First-principles data

We ran DFT (PBEsol) on AgPt4Zn3 (I4/mmm) and found that its mean atomic volume is 14 Å^3/atom.
When Zr2CoRh (No. 65) is calculated with MACE-MPA-0 (machine-learned potential), the min. optical phonon freq. at Γ (imag. as negative) is 60.30 cm-1.
We ran hybrid DFT (HSE06) on CsAgZnSe2 (No. 67) (at the lattice parameters of CsAuZnSe2) and found that its calculated bandgap is 2.7 eV.
When Fe5Al6 (No. 71) (+1% biaxial strain in (010), no Poisson relaxation) is calculated with DFT (PBEsol) (remark: doubtful), the strain energy is 2.654 meV atom⁻¹.
We ran hybrid DFT (HSE06) on Cu2HgSnS2Se2 (No. 5) and found that its calculated bandgap is 0.5 eV.
We ran DFT (r2SCAN) on MgPt5Pd2 (I4/mmm) and found that its mean density of states in a window of roughly ±0.2 eV centred on EF is 0.945 states/eV per atom.
We ran hybrid DFT (HSE06) on BaTa2Se2S4 (Cm) (at 2 GPa) and found that its calculated bandgap is 1.7 eV.
We ran optB88-vdW on As2S2Te (R3m) and found that its calculated minimum direct band gap is 0.687 eV.